First-principles data

Crystal	System	Method	Remark	Lattice constant a [Å]	Lattice constant c [Å]
wurtzite ZnS with Ca on 33.3% of the cation sites	stress-free, one quasi-random Zn32Ca16S48 cell	LDA	not checked against measurements	3.952	6.148